Calculated properties

Formula	System	Method	Remark	(+1/0) charge transition level above the a-In$_2$O$_3$ VBM [eV]
near-interface Mg_In plus H in an a-HfO$_2$/a-In$_2$O$_3$ stack	3.0 Å into the amorphous In2O3 from interface 1	HISS	one site in one model; a metastable level in HSE06; the same calculation in HSE06 missed its lab check	1.46